Task: estimate the r²SCAN result for NaIn3S5 (Pbam).
Answer: average Bader volume per Na atom 9.3 Å³, average Bader volume per In atom 15.4 Å³ and average Bader volume per S atom 27.6 Å³

Q: What does r²SCAN give for La8CoRh2Au (P2/m)?
A: The mean Bader charge on lanthanum atoms is 1.02 e, the mean Bader charge on cobalt atoms is -1.86 e, the mean Bader charge on rhodium atoms is -2.12 e and the mean Bader charge on gold atoms is -2.08 e.

Q: What does r²SCAN give for RhY₃Zn₈ (R3m)?
A: The ΔEf is -0.40 eV/atom.

Q: What does r²SCAN give for YTaPt6 (P4/mmm)?
A: The K0 is 225 GPa.

Q: What does r²SCAN give for Rb3AuSi4 (Pmmn)?
A: The Rb 4p orbital occupancy per atom is 6.0, the normalized first moment of the occupied Rb 4p projected density of states about the VBM is -12.18 eV, the Au 5d orbital occupancy per atom is 9.6, the normalized first moment of the occupied Au 5d projected density of states about the VBM is -4.54 eV, the Si 3p orbital occupancy per atom is 3.0 and the normalized first moment of the occupied Si 3p projected density of states about the VBM is -2.37 eV.

Task: estimate the r²SCAN result for Au₇PdSr₂ (P-4m2).
Answer: Im ε_inter at ħω = 0.5 eV 38, Im ε_inter at ħω = 0.75 eV 37, Im ε_inter at ħω = 1 eV 38, Im ε_inter at ħω = 1.25 eV 20, Im ε_inter at ħω = 1.5 eV 16 and Im ε_inter at ħω = 2 eV 14

Q: What does r²SCAN+U give for Ag₂CrF₅ (Immm)?
A: The electron density-of-states effective mass is 0.63 m_0, the effective DOS Nc (T = 300 K) is 1.3e+19 cm^-3, the energy difference from the first conduction band to the next with the same spin is 0.84 eV, the hole effective mass is 3.9 m_0, the hole density-of-states effective mass is 5.8 m_0 and the effective valence band density of states (300 K) is 3.5e+20 cm^-3.

Q: What does r²SCAN+U+rVV10 give for Cl₈FeGa₂ (C2/c)?
A: The volume is 25.1 A^3/atom.

Q: What does r²SCAN give for Ir₄Zr₃ (R-3)?
A: The Im ε_inter at ħω = 0.5 eV is 72, the Im ε_inter at ħω = 0.75 eV is 61, the Im ε_inter at ħω = 1 eV is 52, the Im ε_inter at ħω = 1.25 eV is 37, the Im ε_inter at ħω = 1.5 eV is 31 and the Im ε_inter at ħω = 2 eV is 23.

Task: estimate the r²SCAN result for Ca₂YZn₃ (P4/mmm).
Answer: Y 4d orbital occupancy per atom 2.7, centroid of the occupied Y 4d PDOS (EF = 0) -1.68 eV, Zn 3d orbital occupancy per atom 10 and centroid of the occupied Zn 3d PDOS (EF = 0) -7.18 eV

Q: What does HSE give for Cu₃LaMn₄O₁₂ (Im-3)?
A: The calculated band gap is 0.00 eV.

Task: estimate the r²SCAN+U result for Ba₂F₁₁Ni₂Rb (I4/mmm).
Answer: Néel temperature 8.5 K, mean-field critical temperature 211 K, Curie–Weiss temperature -199 K, spin-wave bandwidth 36 meV, maximum spin-wave velocity 21 km/s and minimum magnon velocity v_min 7.7 km/s